Simulation summary

According to RPBE//rev-vdW-DF2, the reaction Ru(CH3)Cp(CO)2* → Ru(cyclo[CCHCHCHCH])(CH3)(CO)2* + H* on Ru(0001) (remark: it probably has a faster way to split) has a forward barrier E_a,fwd, referenced to the adsorbed reactant of 0.37 eV and a transition-state level on the energy profile, with the gas-phase reactant as zero of -0.04 eV.